DFT results

Formula, Symmetry, Theory, Volume [Å³ per atom]
Nb1 O8 Rb3, I-42m, HSE06, 17.3